Computed values

With HSE06 hybrid DFT, we obtain for ordered W0.5Mo0.5S0.5TeSe0.5 (Pmn21, #31) (remark: doubtful: it includes the strain energy of another functional's geometry) a ΔE_mix vs. Pmn21 WMoSSe3 and Pmn21 WMoSTe3 of -13.59 meV per atom.